Q: What does DFT-HSE06 give for the Sr–Ti complex (Sr_Hf–Ti_Hf) in ferroelectric orthorhombic HfO2 (lowest-energy configuration for each charge state) (remark: the pair may not be bound; the supercell may bias an open shell's anisotropy; not checked against measurements)?
A: The slope of the formation energy with tensile biaxial strain in the (001) plane (charge -3, Fermi level at the valence band top) is -251 meV/% and the slope of the formation energy with tensile strain under uniaxial stress along [100] (charge -3, Fermi level at the valence band top) is -30 meV/%.